Computed values

At the the study of a defect (r2SCAN, against HSE06's band edges) level, O on F's site in Hg3S2F2 in I213 shows a photon energy at the emission maximum of 1.14 eV and a classical energy barrier to non-radiative capture at the defect of 0.56 eV.
According to the study of a defect (r2SCAN+rVV10, against HSE06's band edges), a substitutional P impurity at the S site in BaThS3 in Pnma, orthorhombic has a photon energy at the emission maximum of 1.44 eV and a classical energy barrier to non-radiative capture at the defect of 0.99 eV.
According to the study of a defect (r2SCAN, against HSE06's band edges), a substitutional P impurity at the S site in RbAcS2 in R-3m, rhombohedral has a photon energy at the emission maximum of 1.34 eV and a classical energy barrier to non-radiative capture at the defect of 0.72 eV.